DFT results

Sn4CoMn3Y2 in P-4m2, no. 115 | r2SCAN | average DOS within approximately ±0.2 eV of the Fermi level: 0.496 states/eV per atom | spin polarization near E_F: -45.11 % | maximum site-projected spin moment: 3.958 μB
cubic perovskite NbBaO3 in Pm-3m, no. 221 | optB88-vdW | average DOS within approximately ±0.2 eV of the Fermi level: 0.258 states/eV per atom
Ti2Se5S in Pm, no. 6 | rev-vdW-DF2 | average DOS within approximately ±0.2 eV of the Fermi level: 0.188 states/eV per atom
Cu5AgNi2 in C2/m, no. 12, +1% [001] uniaxial strain | HSE06 | average DOS within approximately ±0.2 eV of the Fermi level: 0.245 states/eV per atom | spin polarization near E_F: -14.31 % | maximum site-projected spin moment: 0.875 μB
Sn4Pt3RhLa2 in P-4m2, no. 115 | LDA | average DOS within approximately ±0.2 eV of the Fermi level: 0.649 states/eV per atom
ReMoTiSe6 in Cm, no. 8 | vdW-DF3-opt1 | average DOS within approximately ±0.2 eV of the Fermi level: 0.259 states/eV per atom
Mn3CuSr2P4 in P-4m2, no. 115 | PBEsol | average DOS within approximately ±0.2 eV of the Fermi level: 0.919 states/eV per atom | spin polarization near E_F: -62.05 % | maximum site-projected spin moment: 3.161 μB
AuCoRh2Mg4 in R-3m, no. 166 | PBEsol | average DOS within approximately ±0.2 eV of the Fermi level: 0.627 states/eV per atom | spin polarization near E_F: -63.08 % | maximum site-projected spin moment: 0.742 μB
Ni2PtFe5 in I4/mmm, no. 139 | HSE06 | average DOS within approximately ±0.2 eV of the Fermi level: 0.397 states/eV per atom | spin polarization near E_F: -49.22 % | maximum site-projected spin moment: 3.406 μB
CrZr8 in I4/mmm, no. 139 | PBEsol | average DOS within approximately ±0.2 eV of the Fermi level: 1.466 states/eV per atom | arithmetic mean of the Voigt and Reuss shear moduli: 26.68 GPa | E_VRH: 73.24 GPa | elastic stiffness constant C11: 114.6 GPa | elastic stiffness constant C12: 87.24 GPa | elastic stiffness constant C13: 79.13 GPa
Bi2In4SeS in I-4m2, no. 119 | HSE06 | average DOS within approximately ±0.2 eV of the Fermi level: 0.275 states/eV per atom
VFeGaC in P63mc | r²SCAN+rVV10 | average DOS within approximately ±0.2 eV of the Fermi level: 0.350 states/eV per atom | spin polarization near E_F: -67.07 % | maximum site-projected spin moment: 1.961 μB
Pb3Ru7 in C2/m, no. 12 | r²SCAN+SOC | average DOS within approximately ±0.2 eV of the Fermi level: 1.162 states/eV per atom
Ag4TeSe5 in I4/m, no. 87 | r2SCAN | average DOS within approximately ±0.2 eV of the Fermi level: 0.505 states/eV per atom
CuAu-type IrNb | SCAN | average DOS within approximately ±0.2 eV of the Fermi level: 0.756 states/eV per atom | average Fermi velocity: 6.468 10⁵ m/s
Mo4Ru2Nb3 in P-3m1, no. 164 | PBEsol (remark: doubtful) | average DOS within approximately ±0.2 eV of the Fermi level: 0.987 states/eV per atom | elastic stiffness constant C11: 375.1 GPa